Simulation summary

Q: What does DFT (r2SCAN) give for a neutral Zn vacancy (site 1 of 6) in ZnO (P3m1) (36-atom cell, O-rich)?
A: The E_f is 2.79 eV.